Simulation summary

According to DFT (r2SCAN), a neutral Nb antisite on the Ir site in Ta2NbIr in P42/mmc (32-atom supercell, referenced to the pure elements) has a defect formation energy of 2.23 eV.
According to hybrid DFT (HSE06), a neutral Te vacancy in Hg2STe in I-42d (32-atom cell, from the pure elements) (remark: doubtful: it includes the strain energy of another functional's geometry) has a defect formation energy of 1.17 eV.
According to r²SCAN+SOC, a neutral Sn antisite on the Pd site in PdCuSn4 in Fmmm (24-atom supercell, referenced to the pure elements) (remark: doubtful: it includes the strain energy of another functional's geometry) has a defect formation energy of 2.45 eV.
According to DFT (PBEsol), the neutral B vacancy in InAl2BAs4 in R3m (32-atom supercell, referenced to the pure elements) has a defect formation energy of -0.96 eV.
At the rev-vdW-DF2 level, a neutral Ga antisite on the Rh site in Sc3Rh2PdGa3 in P31m (27-atom supercell, referenced to the pure elements) (remark: doubtful: it includes the strain energy of another functional's geometry) shows a defect formation energy of 0.60 eV.
At the PET-OMAD-S (machine-learned potential) level, a neutral Bi interstitial in AuBiAs in P213 (24-atom cell, from the pure elements) shows a defect formation energy of 2.59 eV.
According to PET-MAD-S 1.6 (machine-learned potential), the neutral Te vacancy (next to 1 Mg and 3 Zn) in MgZn3S2Te2 in Pm (32-atom supercell, referenced to the pure elements) has a defect formation energy of 2.73 eV.
According to DFT (PBEsol), a neutral Zr antisite on the In site in Zr4InC2S in P-6m2 (32-atom supercell, referenced to the pure elements) has a defect formation energy of 1.47 eV.
At the DFT (r2SCAN) level, a neutral Sc-on-Y antisite (site 3 of 3) in Y3Sc4AlN8 in P2 (32-atom cell, from the pure elements) shows a defect formation energy of -0.59 eV.
According to DFT (LDA), neutral interstitial Ca in CaMgCu2P2 in P-3m1 (24-atom supercell, referenced to the pure elements) (remark: doubtful: it includes the strain energy of another functional's geometry) has a defect formation energy of 1.20 eV.
At the DFT (LDA) level, the neutral Ta vacancy in Ti2TaC2N in P-3m1 (24-atom supercell, referenced to the pure elements) (remark: doubtful: it includes the strain energy of another functional's geometry) shows a defect formation energy of 6.70 eV.
At the hybrid DFT (HSE06) level, neutral interstitial F in Sr2Zr2Sb2OF2 in I4/mmm (36-atom supercell, referenced to the pure elements) (remark: doubtful: it includes the strain energy of another functional's geometry) shows a defect formation energy of -3.18 eV.